* MgCd2S3 [P3m1], Ga substituting for Cd (site 4 of 4), 1 in 12: r²SCAN (remark: doubtful) ΔE_sub 1.13 eV
* hexagonal AlTi4SiC2 [P-6m2, #187], tantalum atom occupying a titanium lattice site (site 1 of 2), 1 in 16: HSE06 ΔE_sub 0.29 eV
* HfTiSe3Te [P3m1], Sb substituting for Te, 1 in 4: r2SCAN+D3(BJ) ΔE_sub 1.35 eV
* hexagonal In4Co2Sc3 [P-6, #174], iron atom occupying a cobalt lattice site (6-fold site), 1 in 6: rVV10 ΔE_sub 0.57 eV
* 1T-ZrTe2 [P-3m1], Sc substituting for Zr, 1 in 9: PET-MAD-S 1.6 (machine-learned potential) (remark: doubtful: it includes the strain energy of another functional's geometry) ΔE_sub -0.19 eV
* Sr2B2S5 [P1], P substituting for S (site 5 of 5), 1 in 20: WC (remark: doubtful: it includes the strain energy of another functional's geometry) ΔE_sub 2.96 eV
* tetragonal Nb5As4 [I4/m, #87], titanium atom occupying a niobium lattice site (12-fold site), 1 in 15: PBEsol ΔE_sub -0.13 eV
* trigonal ZnHg5Te6 [P3m1, #156], silver atom occupying a mercury lattice site (site 3 of 5), 1 in 15: LDA (remark: doubtful: it includes the strain energy of another functional's geometry) ΔE_sub 0.43 eV
* YFeIrSi2 [I-4m2], Al substituting for Fe, 1 in 5: r2SCAN+rVV10 ΔE_sub -0.03 eV
* Ba2Au2SnAs [P-6m2], Zn substituting for As, 1 in 4: PBEsol (remark: doubtful) ΔE_sub 1.19 eV
* orthorhombic PdPt2Ge [Fmmm, #69], silicon atom occupying a germanium lattice site, 1 in 8: SevenNet-0 (machine-learned potential) ΔE_sub -0.61 eV
* tetragonal In3PdPt12 [P4/mmm, #123], cadmium atom occupying an indium lattice site (site 1 of 2), 1 in 6: SCAN+rVV10 (remark: doubtful: it includes the strain energy of another functional's geometry) ΔE_sub 0.78 eV